DFT results

Crystal & System & Theory & Remark & Average Si-Ti bonding distance, added atoms to substrate atoms [Å] & d_avg of Ti–Ti bonds between added and substrate atoms [Å] \\
\hline
C54 TiSi2(001) with one adsorbed Ti atom per cell & 157 Å² surface cell, with a the shortest axis and c the longest & DFT-r2SCAN & the bare face reconstructs in this cell & 2.59 & 2.91 \\